Compound & Symmetry & System & Method & Remark & Result \\
\hline
Ga$_5$In$_3$P$_2$As$_6$ & Cm & bismuth replacing arsenic (site 2 of 6), 1 in 18 & LDA & doubtful: it includes the strain energy of another functional's geometry & energy of substitution 1.0 eV \\
VOF2 & Imm2 & sheet, 1 layer & HSE06+D3 & - & calculated bandgap energy 3.7 eV \\
Sc$_2$YO$_4$ & Cmcm & neutral oxygen-site vacancy (next to 4 Sc), 42-atom cell & HSE06 & - & DOS within ~0.4 eV of E$_F$ 0.150 states/eV per atom \\
Sn$_3$VS$_6$Se$_2$ & P2/m & gallium replacing tin (site 2 of 3), 1 in 6 & PBEsol+DMFT & - & largest long-lived d-shell local moment in the paramagnetic state 0.624 μB; largest instantaneous d-shell magnetic moment 1.838 μB \\
GaIn$_7$Te$_2$Se$_6$ & P3m1 & neutral gallium-on-selenium antisite defect (site 6 of 6), 48-atom cell, from the pure elements & GAM & doubtful: it includes the strain energy of another functional's geometry & E$_{form}$ 2.9 eV \\
MnBaP$_2$O$_7$ & P-1 & - & HSE06 & doubtful: two programs disagree under PBEsol & lattice parameter b 7.350 Å \\
SnPt$_2$MgSr & I-4m2 & - & LDA & doubtful: it includes the strain energy of another functional's geometry & heat of formation -0.8 eV atom⁻¹ \\
AgNiCaGe & P4/nmm & - & PBEsol & - & cell volume per atom 19 Å³ per atom \\
PrBa$_2$SbO$_6$(10-10) surface & R-3 & 3.5 Å film & r2SCAN & - & surface energy σ 1.0 J/m^2 \\
AlGa$_3$PAs$_3$ & Pmm2 & silicon replacing aluminum, 1 in 4 & HSE06 & - & calculated largest spacing between adjacent energy levels near the Fermi level 1.706 eV; calculated ε(lowest unoccupied) − ε(highest occupied) 0.000 eV \\
InZnScLa & P4$_2$/mmc & - & PET-OMat-S (machine-learned potential) & - & cell volume per atom 25 Å³ per atom \\
ZrHf$_2$C$_2$N & Cm & - & SevenNet-l3i5 (machine-learned potential) & - & heat of formation -1.3 eV atom⁻¹ \\
ScTlGeCl6 & P312 & - & PET-OMat-S (machine-learned potential) & - & lowest zone-centre optic mode frequency (negative when imaginary) 24.85 1/cm \\
Sn$_3$GaMg$_4$Ba$_2$ & P-4m2 & - & PBEsol & - & DOS within ~0.4 eV of E$_F$ 0.359 states/eV per atom \\
Cd3ZnS4 & P3m1 & Cu substituting for Zn (site 1 of 2), 1 in 6 & HSE06 & doubtful: it includes the strain energy of another functional's geometry & energy of substitution 2.0 eV \\
B2 AlPd & Pm-3m & hafnium replacing palladium, 1 in 16 & LDA+SOC & - & DOS within ~0.4 eV of E$_F$ 0.417 states/eV per atom \\
In$_4$NPAs$_2$ & Pm & oxygen replacing phosphorus, 1 in 4 & PBEsol & - & energy of substitution -1.8 eV \\
AgPt$_2$Te$_3$(0001) surface & P-3m1 & 5.2 Å film & PBEsol & - & conduction band minimum below the vacuum level 4.3 eV \\
Ag7CuAu & Cm & - & PBEsol & - & B$_0$ 127 GPa \\
NbCrCN(11-20) surface & R3m & 9.2 Å film & PBEsol & - & surface energy σ 2.7 J/m^2 \\
YGeBi(0 0 1) surface & Cmcm & 8.3 Å film & r2SCAN+rVV10+SOC & doubtful: it includes the strain energy of another functional's geometry & surface energy σ 0.8 J/m^2 \\
HfNb6AlC4 & P-6m2 & neutral Nb vacancy (site 3 of 3), 48-atom cell, from the pure elements & PET-MAD-S 1.6 (machine-learned potential) & - & E$_{form}$ 4.9 eV \\
Bi$_2$S$_2$Te & Fmmm & - & HSE06 & - & calculated bandgap energy 0.0 eV \\
Ti6NbMoC4 & R3m & neutral Ti vacancy (site 1 of 2), 24-atom cell & PBEsol & - & DOS within ~0.4 eV of E$_F$ 0.648 states/eV per atom \\
MoPt2Si3 & Pmc21 & - & LDA & - & DOS within ~0.4 eV of E$_F$ 0.217 states/eV per atom \\
Cu$_{15}$Ni & P-6m2 & neutral hydrogen interstitial, 48-atom cell, Cu-rich & HSE06 & doubtful: it includes the strain energy of another functional's geometry & E$_{form}$ 0.1 eV \\
LiCN4H2O & - & B substituting for C in a sheet, 1 in 4 & r2SCAN+D4 & - & conduction band minimum below the vacuum level 4.3 eV \\
Ba5Bi2O2 & C2/m & (010) surface, 8.3 Å film & HISS & doubtful: it includes the strain energy of another functional's geometry & surface energy σ 0.5 J/m^2 \\
Zn$_3$Mg$_2$S$_3$Te$_2$ & R3m & neutral native zinc interstitial, 30-atom cell & GW (G₀W₀@PBEsol) & - & calculated largest spacing between adjacent energy levels near the Fermi level 1.412 eV; calculated ε(lowest unoccupied) − ε(highest occupied) 1.412 eV \\
AlPtMnTi & F-43m & - & MACE-MPA-0 (machine-learned potential) & - & polycrystalline longitudinal sound velocity 5.028 km s⁻¹; polycrystalline transverse sound velocity 2.637 km s⁻¹; elastic-constant Debye temperature T$_D$ 364.5 K \\
HfZrTaNbSn2 & C2 & - & PBEsol & - & DOS within ~0.4 eV of E$_F$ 0.569 states/eV per atom; Voigt–Reuss–Hill shear modulus 41.53 GPa; VRH-averaged elastic modulus E 113.3 GPa; E$_{mix}$ (ref. HfZrNb$_2$Sn$_2$ and HfZrTa$_2$Sn$_2$, both I4mm) 0.063 meV/atom; ν (Hill average) 0.364; polycrystalline longitudinal sound velocity 4.299 km s⁻¹ \\
Co$_2$Rh$_3$Ru$_3$ & R-3m & - & PBEsol & - & unit-cell parameter a 2.639 Å; lattice parameter c 50.96 Å; calculated density 11.83 g/cm^3; avg. NN distance r$_{NN}$ 2.577 Å; shortest interatomic contact 2.555 Å \\